Computed values

Formula; Space group; Theory; Reflectance (450 nm) [%]; Reflectance (550 nm) [%]; Reflectance (633 nm) [%]; Reflectance (650 nm) [%]
CaLa2CBi; P4/mmm, tetragonal; r²SCAN+rVV10; 37; 34; 31; 30
PdIr3Sr2As4; P-4m2, tetragonal; DFT-r2SCAN; 40; 41; 53; 56
MoNb6; C2/m, monoclinic; DFT-r2SCAN; 59; 57; 59; 60
Ga2Ti6C; Fm-3m, cubic; DFT-r2SCAN; 56; 48; 52; 53
Al6PdLa; P4/mmm, tetragonal; DFT-r2SCAN; 57; 57; 57; 57
Pt2Mg4La; P42/mnm, tetragonal; DFT-r2SCAN; 58; 62; 63; 64
CuIr3Y2Si4; P-4m2, tetragonal; DFT-r2SCAN; 40; 52; 62; 65
MgRuZn4; Immm; DFT-r2SCAN; 51; 47; 47; 46
Zn2Cu6Ge; P-1, triclinic; DFT-r2SCAN; 61; 69; 76; 77
Cu3GaSe4; I-42m; DFT-r2SCAN; 16; 8; 8; 18
HfNi2Al5; I4/mmm; DFT-r2SCAN; 47; 51; 52; 53
Ga16Ru7Zr6; Fm-3m, cubic; DFT-r2SCAN; 41; 56; 58; 58
AgRhMg5; P4/mmm, tetragonal; DFT-r2SCAN; 65; 63; 72; 73
Zr2PdPtCu2In2; P-4m2; DFT-r2SCAN; 42; 42; 47; 50
SnPd4B; Cmc21, orthorhombic; DFT-r2SCAN; 45; 54; 57; 59
ZnAg6; R-3m, rhombohedral; DFT-r2SCAN; 92; 95; 96; 96
Fe2GdSi2; I4/mmm, tetragonal; DFT-r2SCAN; 41; 45; 47; 47
SnGa2ZnSr; Imm2, orthorhombic; DFT-r2SCAN; 61; 55; 58; 58
Sr3La2N4; C2/m; DFT-r2SCAN; 24; 30; 25; 25
AgSr8; I4/mmm, tetragonal; DFT-r2SCAN; 55; 69; 72; 72
VTa2Sb; Ama2, orthorhombic; DFT-r2SCAN; 54; 58; 58; 58
AlCuAu2; C2/m, monoclinic; DFT-r2SCAN; 55; 57; 67; 68
BiGa2Rh5Y2; P4/mbm, tetragonal; DFT-r2SCAN; 45; 52; 54; 55
In2Ag2Ba; I4/mmm, tetragonal; DFT-r2SCAN; 54; 72; 76; 76
In5ZnSr6; Cmmm, orthorhombic; DFT-r2SCAN; 62; 58; 60; 61
In2Pd3IrLa2; P3m1, trigonal; DFT-r2SCAN; 48; 47; 54; 57
InPtNiZr; F-43m, cubic; DFT-r2SCAN; 40; 45; 46; 46
ordered ScZr0.5Ti0.5P2; P2/m, monoclinic; DFT-r2SCAN; 39; 40; 38; 38
Bi4Au3Pd2; C2/m, monoclinic; DFT-r2SCAN; 56; 59; 60; 60
SnPd5Ca; P4/mmm, tetragonal; DFT-r2SCAN; 49; 54; 55; 55
FeV3; Pm-3n, cubic; DFT-r2SCAN; 62; 66; 68; 68
InPd15Y4; P4/mmm, tetragonal; DFT-r2SCAN; 57; 52; 48; 47